## monoclinic ZrO₂, (La_Zr–Nb_Zr) defect complex, net charge 0 e
r²SCAN results
atoms-in-molecules (AIM) charge of one oxygen atom 4.0 Å from the defect's center: -1.31 e
atoms-in-molecules (AIM) charge of one oxygen atom 4.2 Å from the defect's center: -1.35 e
atoms-in-molecules (AIM) charge of one oxygen atom 4.3 Å from the defect's center: -1.34 e